Computed values

Calculations on Li substituting for Nb (7-fold site) in Nb5Se4 (I4/m) (1 in 15) with DFT (r2SCAN) yield a DOS within ~0.4 eV of E$_{F}$ of 0.438 states/eV per atom. With DFT-PBEsol, we obtain for Co-site Ni (Ni$_{\mathrm{Co}}$) (site 1 of 3) in intermetallic IrCo$_{5}$Al$_{6}$ (C2/m, monoclinic) (1 out of 15) (remark: doubtful) a net μ$_{spin}$ per cell of 0.850 Bohr magnetons. With DFT-PBEsol, we obtain for a neutral Ga-on-B antisite in a sheet of GaBNP (32-atom cell) a vertical height h between the lowest and highest atoms of 3.715 Å and a maximum displacement of a host atom from its unrelaxed position of 0.539 Å. Calculations on a (001)-oriented surface of titanium niobium nitride (Ti$_{2}$Nb$_{3}$N$_{5}$) (C2/m, monoclinic) (film 9.7 angstroms in thickness) with DFT-PBEsol yield a surface formation energy of 2.05 J/m^2. Calculations on C$_{4}$Ce$_{2}$FLi$_{3}$O$_{12}$ (P6$_{3}$/mmc, hexagonal) with DFT-PBEsol yield a mean atomic volume of 10.9 Å^3/atom. Calculations on a (100)-oriented surface of intermetallic BaAu (Pnma, orthorhombic) (film 12.4 angstroms in thickness) with DFT-PBEsol yield an average nearest-neighbor distance ⟨d$_{NN}$⟩ of 3.134 Å, a film thickness (nucleus to nucleus) of 11.08 Å and a smallest interatomic separation of 2.997 Å. With DSH, we obtain for a neutral Al vacancy (site 1 of 4) in InAl2P3 (P3m1) (48-atom cell) (remark: doubtful: the moment doesn't fit the electron count, so bands are partly filled on this k-mesh) a calculated largest gap near E$_{F}$ of 0.759 eV, a calculated highest occupied to lowest unoccupied eigenvalue gap of 0.000 eV, a net μ$_{spin}$ per cell of 2 Bohr magnetons and a largest on-site spin moment of 0.293 Bohr magnetons. Calculations on LiMnZrS4 (Imma) with hybrid DFT (HSE06) yield a calculated energy band gap of 0.00 eV. With DFT (r2SCAN), we obtain for Pb-site Al (Al$_{\mathrm{Pb}}$) (next to 5 S and 1 Se) in Pb$_{3}$S$_{2}$Se (P4/mmm, tetragonal) (1 out of 12) an average bond length at the dopant site (6 nearest neighbors) of 2.795 Å. With r2SCAN+D3(BJ)-ATM, we obtain for intermetallic CaAg$_{2}$Zn$_{2}$ (I4/mmm, tetragonal) a DOS within ~0.4 eV of E$_{F}$ of 0.409 states/eV per atom. Calculations on a film, in (010) orientation, of magnesium palladium fluoride (MgPdF$_{4}$) (thickness ≈ 13 Å, indexed as {110} in the underlying tetragonal cell, H substituted for the outermost F) with SG4 yield a DOS within ~0.2 eV of E$_{F}$ of 0.676 states/eV per atom. With HSE06+D3(BJ), we obtain for Si-site Re (Re$_{\mathrm{Si}}$) (site 2 of 2) in silicon diselenide (P2$_{1}$/c, monoclinic) (1 out of 8) (remark: doubtful: this method may have relaxed the cell to another structure than the given one) a calculated largest gap near E$_{F}$ of 1.132 eV, a calculated highest occupied to lowest unoccupied eigenvalue gap of 1.132 eV and a largest on-site spin moment of 0.580 Bohr magnetons. In experiments on undoped SiSe2 (phase not stated), the band gap is 2.4 eV. Calculations on Pt-site Fe (Fe$_{\mathrm{Pt}}$) (next to 3 S and 3 Se) in a sheet of Pt$_{3}$S$_{4}$Se$_{4}$V (1 out of 9) with r2SCAN+rVV10 yield a net μ$_{spin}$ per cell of 5.003 Bohr magnetons and a largest on-site spin moment of 2.121 Bohr magnetons. Calculations on S-site Te (Te$_{\mathrm{S}}$) (next to 5 Ag) in barium lanthanum silver sulfide (Ba$_{2}$LaAg$_{5}$S$_{6}$) (C2/m, monoclinic) (1 out of 12) with TASK yield a calculated largest gap near E$_{F}$ of 2.247 eV and a calculated highest occupied to lowest unoccupied eigenvalue gap of 2.247 eV. With DFT (LDA), we obtain for a (311)-oriented surface of L12 GaPu$_{3}$ (film 4.0 angstroms in thickness) (remark: not the ground state) a total magnetic moment per atom of 4.37 μB/atom. Calculations on a (11-20)-oriented surface of intermetallic Sc$_{4}$Ag$_{2}$ZnGa (R-3m, rhombohedral) (film 11.8 angstroms in thickness) with hybrid DFT (HSE06) (remark: doubtful: it includes the strain energy of another functional's geometry) yield a surface formation energy of 1.32 J/m^2.